Compound	Case	Functional	Remark	Result
free-standing (011) slab of polar orthorhombic (Pca21) Hf₀.₅Zr₀.₅O₂ with 8 cation layers	polar axis c, Hf and Zr in alternate planes, at +1.5% biaxial strain, with 1 × (OH⁻ added on the positive face and H⁺ added on the negative face) per 39 Å² cell	r²SCAN+rVV10	not checked against measurements; sensitive to the arrangement of H; the k-mesh can miss a band edge	IE (positive polar face) 6.86 eV; ionisation potential at the negatively polarised face 5.41 eV; depth of the conduction band minimum below the vacuum level of the positive polar face 3.23 eV; electron affinity E_vac − EC on the side with negative bound polarization charge 1.78 eV; theoretical energy gap (counting any surface states) 3.62 eV
antipolar Pbca ZrO₂ (211) slab in vacuum (5 cation layers)	10.1 × 5.3 × 5.1 Å cell setting, +3% equibiaxial strain, adsorbate-free	r²SCAN+rVV10	the same calculation in HSE06 missed its lab check; the k-mesh can miss a band edge	mean bulk-based ionization potential (IP) of the top and bottom surfaces 6.81 eV
isolated slab with 5 metal-atom layers built from bulk P42/nmc HfO₂ in the (101) orientation	(a, b, c) = (3.6, 3.6, 5.2) Å for indexing, bare slab in a (1 × 2) simulation cell	one-shot HSE06 on r²SCAN+rVV10 orbitals and geometries	this method missed its lab check; it may have no barrier to the lower form; only metastable; the k-mesh can miss a band edge	mean bulk-based ionization potential (IP) of the top and bottom surfaces 8.32 eV